Calculated properties

| crystal | space group | system | theory | result |
|---|---|---|---|---|
| SrPd5 | P6/mmm | - | the RPA on formation and cohesion (on r2SCAN's orbitals) | RPA cohesive energy 3.59 eV/atom; ΔE$_f$^RPA -0.356 eV/atom |
| monoclinic Li$_5$NbO$_5$ | C2/m, no. 12 | (1 1 0) slab | r2SCAN | surface energy 0.71 J/m² |